Computed values

When CsLiCu2Cl6 (space group I-4m2) (at 1.5 GPa) is calculated with vdW-DF-cx (remark: doubtful), the cell volume per atom is 21.8 A^3/atom.